Calculated properties

We ran HSEsol on K16Bi7GaCl40 (Cm) and found that its formation energy per atom is -1.6 eV per atom.
We ran r²SCAN on monoclinic Li2HfO3 (lithium hafnium oxide) (#15) and found that its formation energy per atom is -3.0 eV per atom. Experiment gives it a formation enthalpy of -1774 kJ/mol, or -3.0644 eV/atom (monoclinic, 298 K).
When rhombohedral K3Tl3SnO8 (potassium thallium tin oxide) (#166) is calculated with r²SCAN, the formation energy per atom is -1.3 eV per atom.
We ran r²SCAN on LiPd6As (I4/mmm) and found that its formation energy per atom is -0.3 eV per atom.
We ran r²SCAN+D4 on monoclinic GeXe15N16H16O48F32 (#8) and found that its formation energy per atom is -0.6 eV per atom.
We ran r²SCAN on double perovskite Sr2CdTeO6 and found that its formation energy per atom is -2.2 eV per atom.
We ran r²SCAN on pyrochlore Lu2Ti2O7 and found that its formation energy per atom is -3.6 eV per atom.
We ran r²SCAN+U+rVV10 on triclinic Ba16HgMn7I48 (barium mercury manganese iodide) (#2) and found that its formation energy per atom is -1.7 eV per atom.
We ran r²SCAN on orthorhombic MgWO4 (magnesium tungsten oxide) (#65) and found that its formation energy per atom is -2.5 eV per atom. When MgWO4 (P2/c) is measured, the formation enthalpy is -1515.9 kJ/mol (298.15 K, emf).
When orthorhombic ZnW2O6 (zinc tungsten oxide) (#31) is calculated with r²SCAN+U, the formation energy per atom is -1.9 eV per atom.
When orthorhombic Ag2SiO3 (#19) is calculated with r²SCAN+rVV10, the formation energy per atom is -1.6 eV per atom.
When monoclinic TaV2Te6 (tantalum vanadium telluride) (#12) is calculated with r²SCAN+rVV10, the formation energy per atom is -0.4 eV per atom.